Computed values

We ran r2SCAN+rVV10 on rev-vdW-DF2 geometries on an ordered monolayer of the amine C18H39N (R-NH2 → RNH2*, R = octadecyl) on uncoated rutile-phase TiO2(110) (5.23 molecules per nm², 2 per cell) (remark: this kind of calculation missed its lab check; sensitive to the slab's thickness; such changes were mostly too negative; not every molecule is bonded to the surface) and found that its ΔWF upon coating (vacuum-level offset, band bending not included) is -1.67 eV.
We ran r2SCAN+rVV10 on the reaction N-H* + B(NMe2)3 → N-B(NMe2)2* + HNMe2 (first ligand exchange) on β-Si3N4(0001) slab with 6.0 NH2 and 6.0 NH surface sites per nm² (1.50 nm² cell) and found that its pre-reaction HOMO level of the slab relative to E_vac is -4.24 eV, its pre-reaction slab LUMO (vs. vacuum) is -0.54 eV and its transition-state shift in the cell's outward dipole with respect to the surface before the reaction step is -0.25 e Å.
When the reaction Al(dmap)(CH3)2* → Al(dmap)(CH3)* + CH3* on Al-terminated θ-CuAl2(001) precovered with 3.3 dmap per nm² (1.83 nm² cell, dmap: 1-dimethylamino-2-propoxide) is calculated with r2SCAN+rVV10//rev-vdW-DF2 (remark: the same calculation in rev-vdW-DF2 missed its lab check on clean surfaces' barriers; the surface itself rearranges; the layer rearranges into a higher form than its reference, and a lower one may exist), the intrinsic activation energy of the surface step, from the adsorbed reactant is 2.03 eV, the E_TS − E(separately adsorbed products) is 0.82 eV and the transition-state energy referenced to the vapor-phase reactant is 1.41 eV.
We ran HSE06 ΔSCF on r2SCAN+rVV10 geometries on a surface O atom (bonded to 2 Si, and to Al of the adsorbate; 0.1 Å above the adsorbate-free surface's top heavy atom) beside intact adsorbed AlMe2(OiPr) on bare α-quartz SiO2(0001), closed by siloxane bridges (coverage 0.70 per nm²) (remark: its lab check passed, but had no case like this) and found that its O 1s binding energy (referenced to the vacuum level of the adsorbate-free surface, calibrated to one measured line) is 539.01 eV and its O 1s relative binding energy (substrate line set to zero) is 0.71 eV.